Simulation summary

SnNiCaN<sub>2</sub> [R3m, no. 160] by r2SCAN => volume per atom 14.4 Å3/atom
In [R-3m, no. 166], spin-unpolarized by r2SCAN => D<sub>calc</sub> 7.16 g cm⁻³, cohesive energy (E<sub>coh</sub>) 2.41 eV/atom, DOS(E<sub>F</sub>) 0.444 per eV per atom; vs observed: In (distorted fcc, I4/mmm): density 7.3 g/cm³; In (tetragonal, I4/mmm): cohesive energy 2.52 eV per atom
Ga<sub>2</sub>Be<sub>4</sub>Ge<sub>3</sub>SiN<sub>10</sub> [C2, no. 5], (101) face by r2SCAN => surface energy σ 2.28 J m⁻²
Ti<sub>2</sub>MnN<sub>2</sub> [P4/nmm, no. 129], double counting: following, bands: r2scan, kelvin: 600 by r²SCAN+DMFT at 600 K, paramagnetic => PM-state E<sub>gap</sub> (DMFT) 0.0 eV
Fe2MoO6 [Aea2] by r²SCAN+U => D<sub>calc</sub> 4.34 g cm⁻³, E<sub>compound</sub> − E<sub>competing</sub> phases 99 meV/atom
MgZn7Se8 [F-43m] by r2SCAN => magnetization M 0.00 μB/atom
SrO<sub>2</sub> [P1, no. 1], (001) face by r2SCAN (remark: may be polar) => surface energy σ 0.46 J m⁻²
Y5AsP3 [Cmcm] by HSE06 => volume per atom 24.1 Å3/atom